Computed values

MgIn2Ti(BO3)4 (space group P-1) was studied in HSE06, where its computed band gap with spin-orbit coupling equals 4.16 eV, its density equals 4.57 g/cm³ and its energy above competing phases equals 38 meV/atom.

Within HSE06, PdHf11O24 (space group P1) is found to have a computed band gap with spin-orbit coupling of 3.27 eV.